Computed values

Crystal	Space group	Functional	Energy of formation [eV/atom]
Ag16Al15AsTe8Se24	P1	DFT-r2SCAN	-0.61
UIrSn	P-62m	r2SCAN+rVV10	-0.64